Calculated properties

Task: estimate the ωB97M-V//ωB97X-D3(BJ) result for gaseous TiCp (name: (cyclopentadienyl)titanium) (remark: a ground state's spin is unsure).
Answer: proportion of Ti 4s character in the vertically ionised molecular orbital 83 %, proportion of the orbital vacated on vertical ionisation lying outside the occupied shells of the free atoms 10 % and RMS radius of the orbital vacated by vertical ionization 2.0 Å